Calculated properties

| formula | system | method | remark | core-level Mg 2p3/2 binding energy (from the vacuum level of the adsorbate-free surface, calibrated to one measured line) [eV] |
|---|---|---|---|---|
| MgO(100) (clean surface) | surface Mg atom (bonded to 5 O, and to N of the adsorbate; 0.2 Å above the adsorbate-free surface's top heavy atom; one of 3 alike) beside intact adsorbed Sn(NMe2)4, adsorbed at a surface density of 0.71 × 10¹⁴ per cm² | HSE06 ΔSCF on r2SCAN+rVV10 geometries | its lab check passed, but had no case like this; its calibration, in a metal, may not carry over | 53.56 |